DFT results

LAK on r²SCAN geometries predicts that an O atom (neighbours Ga at 1.84 Å (which has 5 O), Ga at 1.94 Å (5 O), Ga at 2.16 Å (4 O); 2.45 Å from the defect) at an O vacancy holding two H (charge 0; as two H on metals; the missing O was bonded to 3 Ga; nearest metals Ga at 1.9 Å, Ga at 2.3 Å, Ga at 2.7 Å, Ga at 3.0 Å and Ga at 3.3 Å) in amorphous In-Ga-O with In:Ga = 1:2 (remark: such values missed their lab check; a learned potential made the glass; includes a lasting rearrangement of the glass) has a C_Q(¹⁷O) of 4.55 MHz and a quadrupole asymmetry parameter η of 0.44.
LAK on r²SCAN geometries predicts that an O atom (bonded to 3 Ga; 2.68 Å from the defect) at interstitial H (charge +1; as a hydroxyl; nearest metals Ga at 2.4 Å, Zn at 2.5 Å, Zn at 2.5 Å, Ga at 2.6 Å and Ga at 2.8 Å) in amorphous Ga-Zn oxide (Ga:Zn = 5:1) (remark: such values missed their lab check; a learned potential made the glass) has a C_Q(¹⁷O) of 5.33 MHz.